{"compound": "Nb2O2IBr3", "space_group": "P1", "system": "+1% uniaxial strain along [010]", "method": "CHGNet 0.3.0+D3(BJ) (machine-learned potential)", "remark": "without LO-TO splitting", "top zone-centre optical mode [cm-1]": 427}
{"compound": "Be2SnGeAs4", "space_group": "#82", "system": "ε_biax = +1% in the (001) plane", "method": "PBEsol", "remark": "without LO-TO splitting", "top zone-centre optical mode [cm-1]": 545}